Calculations on Ti2InN MAX phase (pressurized to 9 GPa) with PBEsol yield a unit cell dimension a of 2.997 Å, a lattice constant c of 13.69 Å, a mass density of 7.006 g/cc, a mean NN distance of 2.263 Å, a shortest N–neighbor distance in the first coordination shell of 2.054 Å and a maximum first-shell N–neighbour separation r_max of 2.054 Å. As measured, Ti2InN (P63/mmc) at ambient pressure has a density of 6.54 g/cm³ (theoretical density from lattice parameters). As measured, Ti2InN (hexagonal, P63/mmc) at ambient pressure has a = 3.07, c = 13.97 Å.
With PBE, we obtain for GaAl2N3 [No. 156] a unit cell dimension a of 3.157 Å, a lattice constant c of 15.30 Å, a mass density of 4.166 g/cc and a mean NN distance of 1.916 Å.
Calculations on AgCuSn [No. 139] with r2SCAN yield a unit cell dimension a of 4.183 Å, a lattice constant c of 12.63 Å, a mass density of 8.723 g/cc, a mean NN distance of 2.711 Å, a shortest Ag–neighbor distance in the first coordination shell of 2.693 Å and a maximum first-shell Ag–neighbour separation r_max of 2.959 Å.
With PBE, we obtain for PtNi3Ge2Si2 [No. 6] (under biaxial strain of +0.5% in the (100) plane) a unit cell dimension a of 5.402 Å, a unit-cell parameter b of 3.486 Å, a lattice constant c of 5.889 Å, a mass density of 8.573 g/cc, a mean NN distance of 2.366 Å and a shortest Pt–neighbor distance in the first coordination shell of 2.475 Å.
With r2SCAN, we obtain for NbVO5 [No. 8] (under biaxial strain of -2.4% in the (001) plane) a unit cell dimension a of 11.98 Å, a unit-cell parameter b of 3.614 Å, a lattice constant c of 4.174 Å, a mass density of 4.113 g/cc, a mean NN distance of 1.745 Å and a shortest O–neighbor distance in the first coordination shell of 1.578 Å.
With PBE, we obtain for Cs2CdHgF6 [No. 225] a unit cell dimension a of 9.234 Å, a mass density of 5.844 g/cc and a mean NN distance of 2.476 Å.
Calculations on MgCdGe2P4 [No. 82] (under biaxial strain of +2.4% in the (001) plane) with PBEsol yield a unit cell dimension a of 5.871 Å, a lattice constant c of 10.37 Å, a mass density of 3.772 g/cc, a mean NN distance of 2.394 Å, a shortest Mg–neighbor distance in the first coordination shell of 2.550 Å and a maximum first-shell Mg–neighbour separation r_max of 2.550 Å.
With PBE, we obtain for cubic LAO (under biaxial strain of -1% in the (111) plane) a unit cell dimension a of 3.800 Å, a mass density of 6.472 g/cc, a mean NN distance of 2.055 Å, a shortest La–neighbor distance in the first coordination shell of 2.674 Å, a maximum first-shell La–neighbour separation r_max of 2.701 Å and a relative change in the (111) interplanar spacing of 0.491 %. In the lab, unstrained LaAlO3 (E2_1 (perovskite type), Pm-3m) shows a = 3.79 Å. In the lab, unstrained LaAlO3 (pseudocubic perovskite, R-3c) shows a density of 6.51 g/cm³ (single crystal, 298 K).